Calculated properties

cyclo[CH2CH2CH2CH2CHCH]* + * → cyclo[CH2CH2CH2CHCHCH]* + H* on RuAl(110) (Al/Ru-terminated) | rev-vdW-DF2 (remark: this method missed its lab check) | forward activation barrier from the adsorbed reactant 0.17 eV | E_TS relative to the gas-phase reactant -1.11 eV
reaction Mo(PhMe)2* → Mo(PhMe)* + PhMe* on Mo(110) precovered with 9.1 NH per nm², surface cell area 1.75 nm² | optB88-vdW//rev-vdW-DF2 (remark: the same calculation in rev-vdW-DF2 missed its lab check on clean surfaces' barriers; the layer has a lower arrangement that the search missed; the path may rise further; only an estimate, as no saddle converged) | forward activation barrier from the adsorbed reactant 0.63 eV
CH3OH* → CH3O* + H* on Ru(0001) already carrying 2.9 × 10¹⁴ PF3/cm², surface cell area 1.02 nm² | r²SCAN+rVV10//rev-vdW-DF2 (remark: the same calculation in rev-vdW-DF2 missed its lab check on clean surfaces' barriers) | forward activation barrier from the adsorbed reactant 0.97 eV | activation barrier for the back reaction starting from separately adsorbed products 1.52 eV | ΔE_TS relative to the clean surface (gas-phase reference for both) 0.00 eV
reaction Rh(C2H4)2(acac)* → Rh(C2H4)2* + acac* on Rh(211) precovered with 11.2 B per nm², 1.78 nm² cell, acac: acetylacetonate | r²SCAN+rVV10//rev-vdW-DF2 (remark: the same calculation in rev-vdW-DF2 missed its lab check on clean surfaces' barriers; the slab's lower magnetic state isn't used) | forward activation barrier from the adsorbed reactant 0.49 eV
the reaction Ir(acac)3* → Ir(acac)2* + acac* on Ir(211) precovered with 5.5 NH per nm², 1.82 nm² cell, acac: acetylacetonate | RPBE//rev-vdW-DF2 (remark: the layer rearranges into a higher form than its reference, and a lower one may exist; the search may have missed a lower arrangement of the layer; DFT didn't follow the whole path; the reactant is unbound in this method, so this means little) | forward activation barrier from the adsorbed reactant 1.99 eV
reaction Al(EtCp)(CH3)2* → Al(EtCp)(CH3)* + CH3* on Al/Ni-terminated NiAl(110) | rev-vdW-DF2 (remark: this method missed its lab check; an adsorbate's ring lies on the surface, and has nearly left its metal) | forward activation barrier from the adsorbed reactant 0.17 eV
elementary step CH3CNH* + * → CH2CNH* + H* on Pt(111) | RPBE//rev-vdW-DF2 | forward activation barrier from the adsorbed reactant 1.62 eV
reaction PtCl2(CO)2* → PtCl2(CO)* + CO* on Si-terminated PtSi(011) (axes b < a < c) precovered with 5.7 Cl per nm², surface cell area 1.58 nm² | r²SCAN+rVV10//rev-vdW-DF2 (remark: the same calculation in rev-vdW-DF2 missed its lab check on clean surfaces' barriers; the saddle has no imaginary mode on a rigid slab; the surface itself rearranges; the layer rearranges into a higher form than its reference, and a lower one may exist) | forward activation barrier from the adsorbed reactant 1.26 eV | E_TS relative to the gas-phase reactant 0.75 eV